Computed values

Formula  Symmetry  System  Method  Remark  Conduction-band effective mass [m_e]
PbGeP2  P3m1  -  r2SCAN+D3(BJ)  -  0.32
B2NP  R3m  -  RPBE  doubtful: the gap is so narrow that the bands may be inverted  0.41
NaCu2Br3  Cmcm  -  PBE  -  0.33
K2TaNbO6  P4mm  -  PBE  doubtful  0.42
GeSi2N4  Pm  (010) in-plane biaxial strain of -2.25%, no out-of-plane cell relaxation  GFN1-xTB (tight binding)  doubtful  0.83
BaSrHfTiO6  Pmmm  -  r2SCAN  -  0.71
SnSiO4  P2_1  at p = 3 GPa  RPBE+D3  -  0.53
BaSrZr2O6  Amm2  -  PBE  -  0.53